Calculated properties

[GGA-PBEsol] hafnium beryllium boride (Hf3BeB5) in P-62m, #189, (30-32) facet: WF = 4.01 eV
[r²SCAN] MgBeBN(01-12) surface in P-3m1, #164: WF = 2.64 eV
[r²SCAN] tetragonal Pt2Si(1 1 2) surface: WF = 5.25 eV; vs experiment: Pt2Si (I4/mmm): work function 5.6 eV
[r²SCAN] barium palladium arsenide (BaPd2As2) in P4/mmm, #123, (0 0 1) facet: WF = 1.97 eV
[r²SCAN] Nb3C in Pmmn, (120) surface: WF = 4.11 eV
[r²SCAN] intermetallic TbReCo(1 0 1) surface in Imma, #74: WF = 2.54 eV
[GGA-PBEsol] intermetallic HfNb4Mo(1 1 0) surface in P4/mmm, #123: WF = 4.51 eV
[r²SCAN] ε-Cu3Sn(0 1 0) surface in Pmmn, #59: WF = 4.66 eV
[r²SCAN] Sc3C4 in P4/m, (110) surface: WF = 3.20 eV
[r²SCAN] scandium tantalum boride (Sc5Ta2B12) in R-3m, #166, (0001) facet: WF = 4.03 eV
[GGA-PBEsol] Tm5Pb3Ge in P63/mcm, (21-32) surface: WF = 3.57 eV
[r²SCAN] intermetallic Mg5Cd2Ga(1 1 2) surface in I4/mcm, #140: WF = 3.83 eV
[LDA] intermetallic LuPtSn(1 0 0) surface in F-43m, #216: WF = 4.49 eV
[r²SCAN] RhGa6 in C2/c, (111) surface: WF = 4.31 eV
[r²SCAN] 3R-LiTiS2 in R-3m, (10-14) surface: WF = 4.13 eV
[r²SCAN] copper germanide (Cu4Ge) in I4/m, #87, (2 3 1) facet: WF = 4.81 eV
[r²SCAN] cobalt nickel silicide (CoNi2Si6) in Immm, #71, (0 5 1) facet, without spin polarization: WF = 4.95 eV
[r²SCAN] intermetallic MnRuSn(0 1 0) surface in Cmcm, #63: WF = 4.80 eV
[r²SCAN] silver oxide (AgO2) in P42/mnm, #136, (2 1 0) facet: WF = 6.33 eV
[r2SCAN+rVV10] mercury telluride (HgTe3) in Im-3m, #229, (3 1 0) facet: WF = 4.63 eV
[r2SCAN+rVV10] intermetallic TiTa2(21-30) surface in P-3m1, #164: WF = 4.41 eV
[r²SCAN] Ti2MoC2N(10-14) surface in R-3m, #166: WF = 3.62 eV
[r²SCAN] molybdenum boride (MoB) in Pnma, #62, (1 0 2) facet: WF = 4.51 eV
[r²SCAN] Ta3Re in P4/mmm, (103) surface: WF = 4.42 eV
[r²SCAN] intermetallic HfZrCu(1 1 1) surface in Fmmm, #69: WF = 3.61 eV
[r²SCAN] intermetallic Hf3CoRh2Bi3(1 0 1) surface in Pnma, #62: WF = 4.28 eV
[LDA] ordered U2W0.5Mo0.5(10-13) surface in P6/mmm, #191: WF = 4.09 eV
[r²SCAN] TaWSi4 in P4/nmm, (106) surface: WF = 4.38 eV
[r2SCAN+rVV10] La2GeTe(10-17) surface in R-3m, #166: WF = 3.93 eV
[r²SCAN] Pt4HgZn3 in Pmmm, (401) surface: WF = 4.97 eV
[r²SCAN] intermetallic ScPtBe(0 1 1) surface in Cmcm, #63: WF = 3.49 eV
[r²SCAN] ordered Sr0.5Ca0.5Ga2(10-11) surface in P6/mmm, #191: WF = 2.63 eV